Calculated properties

At the DFT-r2SCAN level, tetragonal CaIrN (space group P42/mmc) shows an interband ε2 (3 eV) of 12 and an interband ε2 (5 eV) of 4.0.
At the DFT-r2SCAN level, orthorhombic Ru2ZrSi (space group Cmcm) shows a computed band gap of 0.00 eV.
At the r2SCAN+rVV10 level, tetragonal K2TeCl4 (space group I4/mmm) shows an electron density of states mass of 2.8 m_e, an effective density of conduction states at 300 K of 1.2e+20 per cm³, a distance to the next conduction band of 0.51 eV, a hole mass of 3.0 m_e, a hole density of states mass of 2.8 m_e and an effective density of valence states at 300 K of 1.2e+20 per cm³.
According to DFT-r2SCAN, orthorhombic Sr2MgPt2 (space group Immm) has an interband ε2 (0.5 eV) of 16, an interband ε2 (0.75 eV) of 33, an interband ε2 (1 eV) of 24, an interband ε2 (1.25 eV) of 15, an interband ε2 (1.5 eV) of 14 and an interband ε2 (2 eV) of 9.4.